First-principles data

Crystal & Space group & Case & Functional & Remark & Result \\
\hline
nickel rhodium sulfide (NiRh2S4) & I4_1/amd & - & MS-PBEl & - & density of states within about 0.4 eV of the Fermi level 0.568 states/eV per atom \\
L12 TaCo3 & Pm-3m & - & DFT (r2SCAN) & doubtful: a missing or small moment may come from starting with too little spin, or none & density of states within about 0.4 eV of the Fermi level 0.809 states/eV per atom \\
A15 V3Sn & Pm-3n & - & PBEsol+SOC & - & density of states within about 0.4 eV of the Fermi level 1.395 states/eV per atom \\
yttrium copper nickel germanide (Y2CuNi3Ge4) & P-4m2 & neutral germanium vacancy (site 1 of 3), 30-atom cell & SOGGA11 & - & density of states within about 0.4 eV of the Fermi level 0.527 states/eV per atom \\
Cu3AsTe4 & I-42m & - & hybrid DFT (HSE06) & - & density of states within about 0.4 eV of the Fermi level 0.212 states/eV per atom \\
Co2NiCu3Al6 & Cm & Pd substituting for Cu (site 2 of 3), 1 in 9 & DFT (r2SCAN) & - & density of states within about 0.4 eV of the Fermi level 0.307 states/eV per atom; spin polarisation near the Fermi level -17.09 % \\
scandium palladium sulfide (ScPd5S) & P4/mmm & neutral sulfur self-interstitial, 28-atom cell & hybrid DFT (HSE06) & - & density of states within about 0.4 eV of the Fermi level 0.299 states/eV per atom \\
intermetallic Li11MgNi4Ag2 & Cm & - & DFT (r2SCAN) & - & density of states within about 0.4 eV of the Fermi level 0.369 states/eV per atom; energy of mixing from Mg6Ni2Ag and Li6Ni2Ag in the P-3m1 structure -2.913 meV/atom \\
yttrium platinum germanide (Y3Pt4Ge4) & C2/m & neutral platinum vacancy, 33-atom cell & vdW-DF2 & - & density of states within about 0.4 eV of the Fermi level 0.455 states/eV per atom \\
intermetallic Mg4Rh2PtAu & R-3m & neutral platinum vacancy, 32-atom cell & WC & - & density of states within about 0.4 eV of the Fermi level 0.290 states/eV per atom \\
intermetallic Pd2AuCu4 & Cmcm & - & MS-B86bl & - & density of states within about 0.4 eV of the Fermi level 0.346 states/eV per atom \\
NpAsSe & P4/nmm & neutral arsenic vacancy, 24-atom cell & DFT (LDA) & - & density of states within about 0.4 eV of the Fermi level 2.104 states/eV per atom; spin polarisation near the Fermi level 90.58 %; largest spin moment on one atom 3.381 μB \\